We ran r²SCAN on an O atom (bonded to 3 Ga at 1.87 to 1.91 Å) in amorphous Ga-Zn oxide (Ga:Zn = 1:2) (defect-free, quenched sample 3) (remark: such values missed their lab check; a learned potential made the glass) and found that its ¹⁷O NMR quadrupolar coupling parameter C_Q is 5.85 MHz and its ηQ is 0.41.